Computed values

With vdW-DF-cx, we obtain for Hf2Ta2C3N in Pmmm an electronic DOS in a window of about ±0.4 eV centered on the Fermi energy of 0.227 states/eV per atom.
Calculations on Nb5HfB4 in P4/m with r²SCAN yield an electronic DOS in a window of about ±0.4 eV centered on the Fermi energy of 0.400 states/eV per atom and a ΔE_mix vs. P4/mbm Nb3B2 and P4/mbm Hf3B2 of 14.47 meV per atom.
Calculations on Co2Hf3Ge4 in C2/m with HSE06 (remark: doubtful: a missing or small moment may come from starting with too little spin, or none) yield an electronic DOS in a window of about ±0.4 eV centered on the Fermi energy of 0.388 states/eV per atom.
With r²SCAN, we obtain for the point defect W_V in L21 GaNi2V (1 of 8 replaced) an electronic DOS in a window of about ±0.4 eV centered on the Fermi energy of 0.824 states/eV per atom.
Calculations on Zr2Al4C5 in R-3m with r²SCAN yield an electronic DOS in a window of about ±0.4 eV centered on the Fermi energy of 0.152 states/eV per atom.
Calculations on AuCuLaGe2 in I-4m2 with vdW-DF-cx yield an electronic DOS in a window of about ±0.4 eV centered on the Fermi energy of 0.273 states/eV per atom.
Calculations on a neutral Hf-on-V antisite (site 1 of 4) in HfV8W3 in P3m1 (36-atom cell) with r²SCAN+rVV10 yield an electronic DOS in a window of about ±0.4 eV centered on the Fermi energy of 0.662 states/eV per atom.
Calculations on the point defect Ti_Hf in Hf2Ge in I4/mcm (1 of 16 replaced) with rev-vdW-DF2 yield an electronic DOS in a window of about ±0.4 eV centered on the Fermi energy of 0.432 states/eV per atom.